Within r2SCAN on HSE06 geometries, Ag on Al's site in α-Al2O3 (space group R-3c) (charge +1, spin 1/2, about C1 symmetry, nucleus: O with 3 Al at 1.87 to 1.99 Å and 1 Ag at 1.97 Å, 1.97 Å from the atom with the most spin, mean of 2 alike) is found to have an e²qQ/h for ¹⁷O of -6.60 MHz and a net spin within the atom's Voronoi cell of 0.043 electrons.